Calculations on the reaction HCHO* → HCO* + H* on Si-terminated NiSi2(111) with optB88-vdW//rev-vdW-DF2 (remark: the same calculation in rev-vdW-DF2 missed its lab check) yield an energy barrier for the surface reaction from the adsorbed initial state of 1.46 eV and an apparent activation energy relative to the gas-phase reactant of -0.07 eV.
With RPBE//rev-vdW-DF2, we obtain for the reaction H2* → 2 H* on Al/Sc-terminated Al3Sc(111) precovered with 10.3 H per nm² (supercell area of 1.16 nm²) an energy barrier for the surface reaction from the adsorbed initial state of 0.85 eV, a reverse barrier height, E_b,rev, from products at infinite separation on the surface of 0.77 eV, an apparent activation energy relative to the gas-phase reactant of 0.91 eV and a change in transition-state energy from the clean surface, with both energies relative to the gas of 0.48 eV.
Calculations on the reaction SiF4* → SiF3* + F* on Ru/Si-terminated CsCl-type RuSi(110) with rev-vdW-DF2 (remark: this method missed its lab check; DFT didn't follow the whole path) yield an energy barrier for the surface reaction from the adsorbed initial state of 0.87 eV and an apparent activation energy relative to the gas-phase reactant of 0.67 eV.
With rev-vdW-DF2, we obtain for the reaction Al(CH2CHCH2)(N(CH3)2)2* → Al(N(CH3)2)2* + CH2CHCH2* on Al/Rh-terminated RhAl(110) (remark: this method missed its lab check) an energy barrier for the surface reaction from the adsorbed initial state of 0.72 eV and an apparent activation energy relative to the gas-phase reactant of -2.49 eV.